Calculated properties

4H-SiC (P63mc), Mn on Si's site, 4H polytype, charge -2, spin 5/2, on the hexagonal site of Si, about C3v symmetry, nucleus: C with 3 Si at 1.81 to 1.82 Å and 1 Mn at 2.07 Å, 2.07 Å from the atom with the most spin, mean of 3 alike by DFT-HSE06 → ¹³C Fermi contact term a -6.05 MHz, axial component b of the carbon-13 hyperfine tensor (A∥ = a + 2b) 1.11 MHz, spin-up minus spin-down electron count in the atom's Voronoi cell 0.041 electrons, s-projected spin magnetization within the atom's PAW sphere -0.005 electrons, p-orbital spin population in the atom's PAW sphere -0.005 electrons
C (Fd-3m), vacancy of C next to interstitial H, charge -2, spin 1/2, about Cs symmetry, nucleus: C with 3 C at 1.48 to 1.51 Å, with the most spin, mean of 2 alike by DFT-HSE06 → ¹³C Fermi contact term a 195 MHz, axial component b of the carbon-13 hyperfine tensor (A∥ = a + 2b) 41.5 MHz, spin-up minus spin-down electron count in the atom's Voronoi cell 0.370 electrons, s-projected spin magnetization within the atom's PAW sphere 0.034 electrons, p-orbital spin population in the atom's PAW sphere 0.230 electrons